Computed values

## trigonal MnNiS2O8 (P-3m1, trigonal)
PBEsol results
bulk modulus: 103 GPa